Simulation summary

| crystal | system | theory | remark | Gibbs energy of the third intermediate relative to the separated reactants (adduct, 25 °C) [kJ/mol] | Gibbs energy of the product complex relative to the separated reactants (25 °C) [kJ/mol] |
|---|---|---|---|---|---|
| Si-N bond breaking in silicon nitride (modeled by the cluster Si(NH2)2F-NHSiH3) by H2O with assistance from 1,2-ethanediamine in aqueous solution | plus 3 explicit H2O, etchant conc. 1 M, proceeding associatively | ωB97M-V/C-PCM//B3LYP-D4 | this method missed its lab check | 22.9 | -37.3 |